compound & space group & functional & result \\
\hline
Ba3 Rb2 S6 U1 & C2/m & r2SCAN+rVV10 shifted to the HSE06 gap & direct absorption edge (α = 1 μm⁻¹) 3.04 eV; calculated offset of the absorption onset above the band gap 0.23 eV; direct absorption edge (α = 10 μm⁻¹) 4.29 eV; direct absorption coefficient at 589 nm 0.00 per μm; photovoltaic efficiency limit of a 0.5 μm film from direct optical transitions 3.0 % \\
(HCl)$_2$(Br$_2$) & P$\bar{1}$, triclinic & r2SCAN+rVV10 & CBM effective mass 2.20 m₀ \\